Calculated properties

Formula; Space group; Functional; Mean bond length between the Sb site and its 2 nearest neighbours [angstrom]
monoclinic Cu₂KRb₃Sb₂; Pm; HSE06; 2.518